Simulation summary

crystal & symmetry & system & theory & result & lab value \\
\hline
CrAl & Pm-3m & - & PBEsol & net moment 0.0 μB/atom & - \\
rutile MgF2 & P42/mnm & +2% biaxial strain in the (110) plane & GW (G₀W₀@PBEsol) & calculated band gap 11.2 eV & unstrained MgF2 (P42/mnm): optical gap = 11.8 eV (single crystal, approximate one-photon absorption edge) \\
Mn2PtPdNi2 & P4/mmm & - & MGGAC & net moment 1.7 μB/atom & - \\
A7 P & - & -3% biaxial strain in the (0001) plane, other dimensions held & r2SCAN+rVV10 & density of states within about 0.2 eV of the Fermi level 0.180 states/eV per atom; mean Fermi velocity 7.429 10⁵ m/s; energy relative to the unstrained cell 23.48 meV/atom; mean in-plane stress, positive in tension -8.285 GPa & - \\
C20H14S2 & P21/c & at 3 GPa & TASK & mean electron mass 1.95 m_e & - \\
HfSn2S6 & P-31m & - & MACE-MPA-0+D3(BJ) (machine-learned potential) & elastic constant C44 13.51 GPa; Poisson's ratio (Hill average) 0.279 & - \\
Sc4CoCu3 & P4/mmm & - & PBEsol & bulk modulus 104 GPa & - \\
TiWNiAl5 & P2 & -1.5% uniaxial strain along [010] & r2SCAN & density of states within about 0.2 eV of the Fermi level 0.546 states/eV per atom; energy relative to the unstrained cell 3.280 meV/atom; uniaxial stress, positive in tension -4.836 GPa & - \\